formula & symmetry & theory & remark & ω_max(Γ) [cm-1] \\
\hline
monoclinic LaYO2(O2) & P2_1/m & r2SCAN0 & without LO-TO splitting & 920 \\
trigonal CdSnTeO6 & P312 & HSEsol & without LO-TO splitting & 721 \\